First-principles data

When CaTaN2 (R-3m) is calculated with isotropic Eliashberg theory in r²SCAN, the r2SCAN superconducting transition temperature from isotropic Eliashberg theory is 16.0 K.